DFT results

Sc$_{4}$CuBi$_{2}$ (space group P-4m2, #115) by r2SCAN+rVV10 (remark: the magnetic order is undecided) -> magnetic moment per atom 0.16 μB/atom
Hf$_{2}$Ni (space group I4/mcm, #140) by DFT-PBEsol -> magnetic moment per atom 0.00 μB/atom
ZrNb$_{2}$AlC$_{2}$ (space group R-3m, #166) by DFT-r2SCAN -> magnetic moment per atom 0.00 μB/atom
orthorhombic calcium hafnium oxide (space group Pnma, #62) by DFT-r2SCAN -> magnetic moment per atom 0.00 μB/atom
Gd$_{3}$ZrO (space group Pm-3m, #221) by DFT-r2SCAN -> magnetic moment per atom 0.00 μB/atom
PaTe (space group Pm-3m) by r2SCAN+rVV10 (remark: the magnetic order is undecided) -> magnetic moment per atom 0.79 μB/atom
Zr$_{9}$Te$_{8}$ (space group Imm2, #44) by DFT-r2SCAN -> magnetic moment per atom 0.00 μB/atom
ScMn2SiC (space group Cmcm) by DFT-r2SCAN -> magnetic moment per atom 0.65 μB/atom
Co$_{3}$GaC (space group Pm-3m, #221) by DFT-PBEsol -> magnetic moment per atom 0.00 μB/atom
Ti7BeB8C2 (space group P-3m1) by DFT-r2SCAN -> magnetic moment per atom 0.00 μB/atom
BiGaGe$_{7}$O$_{18}$ (space group P-1, #2) by DFT-r2SCAN -> magnetic moment per atom 0.00 μB/atom
Pa$_{2}$HfSiN$_{2}$ (space group Pmmn, #59) by DFT-r2SCAN -> magnetic moment per atom 0.00 μB/atom